First-principles data

1. MgAl2VO6 [P1, no. 1]: r2SCAN+U bulk modulus 217 GPa
2. YRhIn4Ga [P4/mmm, no. 123]: DFT (r2SCAN) bulk modulus 80 GPa
3. Ag2ZnAl2 [C2/c]: DFT (r2SCAN) bulk modulus 96 GPa
4. AgZn4In [F-43m, no. 216]: DFT (r2SCAN) bulk modulus 78 GPa